## tetragonal Ti2N (dititanium nitride) (P42/mnm, No. 136), Ar in an interstitial position, alternative low-energy configuration, Ar coordinated to 8 Ti and 4 N, 1.93 Å from the closest Ti site of the defect-free lattice
r2SCAN meta-GGA results
closest Ar-Ti contact: 2.31 Å
closest Ar-N contact: 2.62 Å